Relaxed structures from a DFT study of the recoil ejection of Br from the surface of initially bare Ge(100), with buckled dimers (p(2×2)), then modified (added HBr: 4.7 per nm²)

They can include metastable forms, forms that only their symmetry keeps from distorting, and reference structures, such as a clean host or a free molecule. Many lattices were held, and may come from another functional. Learned potentials proposed many of the starting structures, and made any amorphous part.

A slab (6 Br, 56 Ge and 22 H atoms), relaxed in r2SCAN with the first 32 atoms held:
84
Lattice="11.3135 0 0 0 11.3135 0 0 0 25.5" pbc="T T F"
H 3.683 0.842 2.007
H 9.322 0.855 2
H 4.815 1.974 2.007
H 10.459 1.992 2
H 0.855 3.665 2
H 6.498 3.683 2.007
H 1.992 4.802 2
H 7.63 4.815 2.007
H 3.665 6.511 2
H 9.34 6.498 2.007
H 4.802 7.649 2
H 10.472 7.63 2.007
H 0.842 9.34 2.007
H 6.511 9.322 2
H 1.974 10.472 2.007
H 7.649 10.459 2
Ge 2.828 0 2.938
Ge 8.485 0 2.938
Ge 0 2.828 2.938
Ge 5.657 2.828 2.938
Ge 2.828 5.657 2.938
Ge 8.485 5.657 2.938
Ge 0 8.485 2.938
Ge 5.657 8.485 2.938
Ge 1.414 1.414 4.352
Ge 7.071 1.414 4.352
Ge 4.243 4.243 4.352
Ge 9.899 4.243 4.352
Ge 1.414 7.071 4.352
Ge 7.071 7.071 4.352
Ge 4.243 9.899 4.352
Ge 9.899 9.899 4.352
Ge 11.309 0.017 5.762
Ge 2.807 2.838 5.762
Ge 8.485 2.818 5.755
Ge 0.014 5.652 5.761
Ge 5.643 5.661 5.761
Ge 2.85 8.475 5.762
Ge 8.485 8.495 5.755
Ge 5.662 11.296 5.762
Ge 4.211 1.389 7.135
Ge 7.046 4.222 7.14
Ge 9.924 7.091 7.14
Ge 1.446 9.924 7.135
Ge 9.889 1.419 7.201
Ge 1.409 4.246 7.218
Ge 4.248 7.068 7.218
Ge 7.082 9.894 7.201
Ge 5.613 2.783 8.531
Ge 8.485 5.657 8.492
Ge 0.044 8.53 8.531
Ge 2.828 0 8.602
Ge 8.485 0.001 8.635
Ge 11.293 2.835 8.643
Ge 5.678 8.478 8.642
Ge 2.828 5.657 8.657
Ge 1.384 1.376 10.022
Ge 7.021 1.424 9.999
Ge 4.288 4.201 10.031
Ge 9.846 4.3 10.028
Ge 7.125 7.014 10.028
Ge 1.369 7.112 10.031
Ge 4.272 9.937 10.022
Ge 9.947 9.889 9.998
Ge 2.547 3.078 11.326
Ge 7.958 3.315 11.257
Ge 6.19 5.119 11.286
Ge 10.78 6.194 11.286
Ge 9.012 7.998 11.256
Ge 3.111 8.234 11.326
Ge 11.23 0.052 11.439
Ge 5.745 11.254 11.439
H 1.5 4.195 11.536
H 4.158 7.117 11.532
H 10.248 1.019 12.121
H 6.732 10.285 12.11
H 4.946 0.722 12.486
H 0.721 10.581 12.478
Br 3.022 2.416 13.503
Br 8.373 2.727 13.471
Br 5.685 5.626 13.494
Br 11.285 5.687 13.494
Br 8.597 8.586 13.471
Br 2.638 8.894 13.504
